Calculated properties

Crystal  Space group  System  Functional  Density of states within about 0.4 eV of the Fermi level [states/eV per atom]
La₃NiPt₂Zn₃  P6̄2m  V(Pt)⁰ defect, supercell size: 27 atoms  hybrid DFT (HSE06)  0.577
B₂Mo₅P  I4/mcm  Ta(Mo) defect (site 3 of 3), 10% Ta doping  r2SCAN+SOC  0.589